Computed values

compound  symmetry  system  method  remark  result
vacancy-compensated Mg-doped HfO₂ in the antipolar Pbca structure, 6.25% Mg on cation sites, 3.12% V_O on O sites  -  on a (111) polar-phase template at -2% epitaxial strain, in its own energetically favored orientation, one Hf₃₀Mg₂O₆₂ quasirandom configuration  DFT-r2SCAN  not checked against measurements  ΔE vs. polar Pca21 film -24.2 meV per formula unit
diamond cubic Si  Fd-3m  Se on Si's site next to interstitial H, charge 0, spin 1/2, about C3v symmetry  r2SCAN on HSE06 geometries  the cell is far too small for this state  summed spin population Σρ(H) 0.00 electrons; summed spin population Σρ(Se) 0.04 electrons; summed spin population Σρ(Si) 0.96 electrons
3C-SiC  F-43m  Ag on Si's site, in its lowest form at each charge  DFT-r2SCAN  not checked against measurements  V_rel (q = 0) 8.6 Å3; dE_f/dε for biaxial strain in the (001) plane, tension positive, q = 0 -165 meV/%; slope of defect formation energy vs. axial tensile strain, uniaxial stress in the [110] direction, q = 0 -88 meV/%
gas-phase ligand exchange Ni(tmeda)Cl2 + SiH2I2 → Ni(tmeda)ClI + SiH2ClI  -  tmeda: tetramethylethylenediamine  ωB97X-D3(BJ)  -  internuclear separation of the reacting Ni–Cl bond in the first reactant 2.21 Å; Mayer bond order of the reacting Ni-Cl bond in the first reactant 0.83; Hirshfeld partial charge on the Ni atom of the first reactant 0.28 e; second reactant's reacting Si–I bond length 2.41 Å; Mayer bond order of the reacting Si-I bond in the second reactant 1.18; Hirshfeld charge on Si in the second reactant 0.24 e
hydroxylated monoclinic HfO2(-111), with 2.3 terminal OH and 2.3 bridging OH per nm², then modified (added HF: 6.1 per nm²)  -  recoil ejection of H2O from the surface, kick along the outward normal to the group H2O as a whole, which has no covalent bonds to the surface and whose O is outermost, 1.31 nm² cell at 0 K  RPBE on r2SCAN geometries  not checked against measurements  ΔE for removal of neutral H₂O to infinity (all atoms frozen) 0.57 eV
ruthenia  P4₂/mnm  (110) surface, rutile phase, relaxed 1×1 slab, thickness 15.8 Å, interlayer spacing at the cut 0.70 Å, O termination on both faces, Ru at a depth of 1.27 Å from the outermost atom  DFT-r2SCAN  -  outward displacement from the ideal bulk position -0.10 Å; in-plane displacement from the bulk position 0.00 Å; net Bader charge 1.68 e; shortest ruthenium-oxygen distance 1.859 Å
Ga-doped, O-deficient tetragonal Hf₀.₂₅Zr₀.₇₅O₂ (P42/nmc) with Ga on 6.25% of cation sites and compensating vacancies on 1.56% of O sites  -  stress-free, Zr₂₃Hf₇Ga₂O₆₃ SQS supercell, one configuration  DFT (LDA)  the same calculation in r2SCAN+rVV10 missed its lab check  relative energy with respect to the ferroelectric Pca2_1 phase -10.7 meV per formula unit
cassiterite (tin(IV) oxide)  -  Ir_Sn defect, charge +2, spin 1/2, about D2h symmetry, nucleus: Sn with 6 O at 2.04 to 2.24 Å, 3.77 Å from the atom with the most spin, mean of 4 alike  PBEsol on HSE06 geometries  -  N↑ − N↓ in the atom's Voronoi cell 0.003 electrons